r2SCAN+rVV10 shifted to the HSE06 gap predicts that ordered Na0.5Li0.5HgCl3 (R-3) has a refractive index at 589 nm (across c) of 2.00 and a refractive index at 589 nm (along c) of 1.76.
r2SCAN meta-GGA gives CaLaRh4 (F-43m) a bulk modulus of 141 GPa.
r2SCAN+SOC predicts that Zr2Co6C (Fm-3m) has a spin magnetisation of 0.22 T.
r2SCAN+U shifted to the HSE06 gap predicts that Li3Cr3SiO8 (R-3m) has a refractive index at long wavelengths of 1.93, an electronic permittivity of 3.73, a refractive index at 589 nm of 1.96, a birefringence at long wavelengths of 0.174, a birefringence at 589 nm of 0.190 and a Abbe number of 39.
r2SCAN meta-GGA predicts that RaPbTeO6 (P312) has a hole mass (in the ab plane) of 6.6 m_e and a hole mass (along c) of 4.6 m_e.
r2SCAN+rVV10 gives CsC6HO4Cl2·2H2O (P2_1/c) a bulk over shear modulus of 2.30, a longitudinal sound speed of 3.54 km/s, a transverse sound speed of 1.86 km/s, a mean sound speed of 2.08 km/s, a Debye temperature of 268 K and a minimum lattice thermal conductivity of 0.76 W/(m K).
r2SCAN meta-GGA gives SrGe2O3S2 (P21/c) a calculated least direct gap of 3.16 eV.
r2SCAN meta-GGA gives Gd5As2O10Br (C2/m) an electrons per atom (filled shells, Gd 5d) of 1.2, a band centre from the valence band top (filled shells, Gd 5d) of -3.08 eV, an electrons per atom (filled shells, Gd 4f) of 7.1, a band centre from the valence band top (filled shells, Gd 4f) of -3.06 eV, an electrons per atom (filled shells, As 4s) of 1.3 and a band centre from the valence band top (filled shells, As 4s) of -6.96 eV.